Calculated properties

formula & space group & system & method & calculated widest band gap in the vicinity of the Fermi level [eV] & maximum site-projected spin moment [μ_B] \\
\hline
MgCdHg2S4 & I-42m & Tl dopant on a Cd site, 1 in 8 & HISS & 1.403 & 0.169 \\